formula & space group & theory & result & experiment \\
\hline
KBiP2S6 & P21 & r2SCAN+rVV10 & formation energy -0.6 eV/atom & - \\
α-Ti(11-22) & - & r2SCAN+rVV10 & vacuum work function 3.8 eV & Ti (P63/mmc): work function 4.17 eV (photoelectric) \\